DFT results

Q: What does rev-vdW-DF2 give for adsorbed CH3 on bare W(110) (molecular adsorbate, areal density 0.88 nm⁻²)?
A: The shortest bond from adsorbate C to surface W is 2.28 Å.